Compound, Symmetry, Case, Theory, Remark, Isotropic hfcc a(³¹P) [MHz], Dipolar ³¹P hyperfine coupling T (A∥ = A_iso + 2T) [MHz]
zincblende InP, -, "P_In-N_P pair, charge +1, spin 1/2, about C3v symmetry, nucleus: P with 4 In at 2.55 to 2.56 Å, 3.71 Å from the atom with the most spin, mean of 3 alike", PBEsol on HSE06 geometries, this charge is never the stable one; the isotropic part lacks core polarization; in a test radical the isotropic part was over 25% off the all-electron value, 6.29, 10.7
zincblende GaP, F-43m, "point defect Li_Ga, charge -1, spin 1/2, about C3v symmetry, nucleus: P with 4 Ga at 2.36 to 2.38 Å, 3.75 Å from the atom with the most spin, mean of 3 alike", HSE, the isotropic part lacks core polarization, 27.2, 21.4